Q: What does r2SCAN+rVV10 give for the reaction O-SiMe2(NMe2)* + H2O → O-SiMe2(OH)* + HNMe2 (co-reactant's ligand exchange; following O-H* + SiMe2(NMe2)2 → O-SiMe2(NMe2)* + HNMe2; the grafted Si is bonded to one O of the surface) on OH-terminated amorphous SiO₂ (4.1 OH/nm²) (cell cross-section 1.45 nm² parallel to the surface) (remark: one patch of a glass that a learned potential made)?
A: The length of the new Si-O bond in the product is 1.67 Å and the length of the new H-O bond in the product is 0.99 Å.